Calculated properties

Crystal	Case	Theory	Remark	Result
Si0.5Ge0.5(100) surface with each dimer's Si bearing OH and its Ge bearing H, on alternate sides of the dimer row	reaction O-H* + HfCl4 → O-HfCl3* + HCl, lateral cell area 1.22 nm², under 10 Pa of gas	transition-state theory on rev-vdW-DF2//r2SCAN+rVV10	not checked against measurements; one random arrangement of the alloy	Ea for desorption of the gaseous product (Arrhenius, 250 °C) 0.35 eV; base-10 logarithm of the product desorption rate constant in s⁻¹ at 250 °C 12.2
a-HfO2 with an OH site density of 6.7 sites/nm²	reaction [CHO2]* + HfCl4 → Cl* + [CHO2]HfCl3* at a full inhibitor layer of HCOOH (bound by HCOOH + OH* → CHO2* + H2O; 6.7 per nm²), lateral cell area 1.19 nm², under 10 Pa of gas	transition-state theory on ωB97M-V//r2SCAN+rVV10	not checked against measurements; from a constrained structure, not a true saddle; in the adsorbed product the ligand only bridges to the surface; no saddle was found; one patch of a glass that a learned potential made; the product can fall back, so it assumes a further step that takes 1 s; with estimated vibrations	log10 of the net turnover frequency in s⁻¹ at 150 °C, neglecting competing reactions 2.3; log10 of the net turnover frequency in s⁻¹ at 250 °C, neglecting competing reactions -0.3; log10 of the net turnover frequency in s⁻¹ at 350 °C, neglecting competing reactions -2.4
bare TaN(100) (cubic, distorted)	reaction Mo(cht)(CO)3 → C10H7MoO3* + H* (by C-H scission, on the surface's metal atoms; Mo(cht)(CO)3 = tricarbonyl(cycloheptatriene)molybdenum), A = 1.54 nm² per cell	rev-vdW-DF2//r2SCAN+rVV10	r2SCAN+rVV10 missed its lab check on barriers; a structure isn't fully relaxed; its electronic state is in doubt; the adsorbed molecule has a nearly broken bond; the ideal slab's distortion is peculiar to this cell	transition-state energy relative to the adsorbed state 0.96 eV
clean TiN(100)	TiBr4 adsorbed on a full inhibitor layer of aniline (bound by aniline → C6H6N* + ½ H2; 4.5 per nm²), A = 1.78 nm² per cell	r2SCAN+rVV10	-	minimum interatomic distance between Br of the adsorbed molecule and H of the inhibitor layer 3.00 angstrom; precursor Ti height relative to the top of the undisturbed layer (highest heavy atom) 3.7 angstrom; net Bader charge of the adsorbed molecule -0.24 e
clean (0001) facet of Ru	reaction C11H19O2* + H2O → Hthd + OH* at a full inhibitor layer of 2,2,6,6-tetramethyl-3,5-heptanedione (enol) (bound by Hthd → C11H19O2* + ½ H2; 1.9 per nm²), lateral cell area 1.57 nm², under 10 Pa of gas	transition-state theory on r2SCAN+rVV10	this method missed its lab check on layers' densities and losses; the reference surface relaxed to a lower form	base-10 logarithm of the product desorption rate constant in s⁻¹ at 250 °C 5.2; log10 γ (γ = reaction probability per collision) at 250 °C -3.4
amorphous Al2O3 with 7.2 OH per nm², carrying the product of O-H* + MoCp2H2 → O-MoH2(C5H5)* + CpH	H2 adsorbed, A = 1.11 nm² per cell	optB88-vdW//r2SCAN+rVV10	not checked against measurements; one patch of a glass that a learned potential made; the slab has a lower form	adsorption energy for molecular (undissociated) adsorption, negative if favorable -0.13 eV
clean (100) facet of Cu	reaction [C6H6N]* + Hf(NMe2)4 → NMe2* + [C6H6N]Hf(NMe2)3 (Hf(NMe2)4 = tetrakis(dimethylamido)hafnium) at a full inhibitor layer of aniline (bound by aniline → C6H6N* + ½ H2; 3.9 per nm²), lateral cell area 1.01 nm², under 10 Pa of gas	transition-state theory on optB88-vdW//r2SCAN+rVV10	not checked against measurements; a surface atom is drawn up, over an unknown barrier; an inhibitor lifts off the surface, over an unknown barrier; an unconfirmed saddle; with estimated vibrations	log10(k/s⁻¹) from the adsorbed state at 250 °C -8.7
H-terminated Ge(100)-(2×1), one H per surface dimer atom	HfCl4 adsorbed, A = 1.28 nm² per cell	ωB97M-V//r2SCAN+rVV10	not checked against measurements	adsorption energy for molecular (undissociated) adsorption, negative if favorable -0.67 eV
Si(100)-(2×1), with one H on each dimer atom, carrying the product of Mo(MeCp)(CO)2(NO) → Mo(MeCp)(CO)(NO)* + CO	reaction MoH(MeCp)(CO)(NO)* + H2 → MoH2(CO)(NO)* + MeCpH, A = 1.18 nm² per cell	r2SCAN+rVV10	not checked against measurements; a lower path may exist	transition-state energy relative to the adsorbed state 1.49 eV; transition-state energy referenced to the reactants at infinite separation 1.43 eV
Co native oxide surface model: wurtzite CoO(0001), 5.7 OH/nm², all bridging	HfCl4 adsorbed on a full inhibitor layer of 3-hexyne (bound by hexyne + H* → C6H11*; 2.8 per nm²), A = 1.40 nm² per cell	HSE06-D3(BJ)//r2SCAN+rVV10	not checked against measurements	adsorption energy for molecular (undissociated) adsorption, negative if favorable -0.44 eV
amorphous MoO3 with 4.1 OH per nm² (a model of molybdenum's native oxide), carrying the product of O-H* + MoO2(acac)2 → O-MoO2(acac)* + Hacac	reaction MoO2(acac)* + H2 → MoHO(OH)(acac)*, A = 1.46 nm² per cell	ωB97M-V//r2SCAN+rVV10	not checked against measurements; a structure isn't fully relaxed; one patch of a glass that a learned potential made; the precursor's own reaction is doubtful	transition-state energy relative to the adsorbed state 1.98 eV
a-SiO2 with an OH site density of 4.1 sites/nm²	reaction O-H* + Ru(EtCp)2 → O-Ru(EtCp)* + EtCpH (Ru(EtCp)2 = bis(ethylcyclopentadienyl)ruthenium) at a full inhibitor layer of (tert-butyl)(dimethylamino)dimethylsilane (bound by SiMe2(tBu)(NMe2) + H* → SiC6H15* + C2H7N; 2.1 per nm²), less one molecule per cell,, lateral cell area 1.45 nm², under 10 Pa of gas	transition-state theory on HSE06-D3(BJ)//r2SCAN+rVV10	not checked against measurements; a higher saddle may lie on the way; an unconfirmed saddle; one patch of a glass that a learned potential made; the slab has a lower form; with estimated vibrations	Arrhenius activation energy of the surface reaction starting from the adsorbed state at 250 °C 2.77 eV; log10(k/s⁻¹) from the adsorbed state at 250 °C -15.6; common logarithm of the rate coefficient for the reverse process (per second) at 250 °C 8.9; log10 γ (γ = reaction probability per collision) at 250 °C -25.5
amorphous Si3N4 with surface densities of 4.3 NH2 and 4.3 NH per nm²	MoCl5 adsorbed on a full inhibitor layer of phenol (bound by phenol → C6H5O* + H*; 1.7 per nm²), less one molecule per cell,, lateral cell area 1.16 nm², under 10 Pa of gas	transition-state theory on HSE06-D3(BJ)//r2SCAN+rVV10	not checked against measurements; its electronic state is in doubt; one patch of a glass that a learned potential made; the slab has a lower form; with estimated vibrations	lg θeq for molecular adsorption at 400 °C, with no reactions considered -2.6
clean (110) facet of Mo	reaction MoO2Cl2 → MoO2Cl* + Cl* at a full inhibitor layer of hexanethiol (bound by HexSH → C6H13S* + ½ H2; 5.9 per nm²), less one molecule per cell,, lateral cell area 1.54 nm², under 10 Pa of gas	transition-state theory on rev-vdW-DF2//r2SCAN+rVV10	not checked against measurements; from a constrained structure, not a true saddle; the adsorbed precursor is ionized, so this holds only at about one per cell; the inhibitors move aside, over an unknown barrier; the rate leaves out the wait in a deeper state, so may be far too fast; the reference layer relaxed to a lower form; the top may be a constrained point on the way into the layer; with estimated vibrations	log10(k/s⁻¹) from the adsorbed state at 400 °C 6.4
amorphous Ta2O5 with 4.7 OH per nm², carrying the product of O-H* + Ru(dmpd)2 → O-Ru(dmpd)* + Hdmpd	reaction Ru(dmpd)* + H2 → RuH(dmpd)* + H* (with that H on an atom that held the fragment), 1.27 nm² cell	optB88-vdW//r2SCAN+rVV10	not checked against measurements; one patch of a glass that a learned potential made; the precursor's own reaction is doubtful; the slab has a lower form	E(adsorbed products) − E(separated reactants) 0.74 eV
clean (110) facet of W	reaction [C6H5N]H* + MoOCl4 → [C6H5N]MoCl4(OH)* at a full inhibitor layer of aniline (bound by aniline → C6H6N* + ½ H2; 2.7 per nm²), lateral cell area 1.48 nm², under 10 Pa of gas	transition-state theory on rev-vdW-DF2//r2SCAN+rVV10	not checked against measurements; the product can fall back, so it assumes a further step that takes 1 s; with estimated vibrations	log10 of the net turnover frequency in s⁻¹ at 250 °C, neglecting competing reactions -6.7; log10 of the net turnover frequency in s⁻¹ at 400 °C, neglecting competing reactions -5.2; log10 of the net turnover frequency in s⁻¹ at 550 °C, neglecting competing reactions -4.3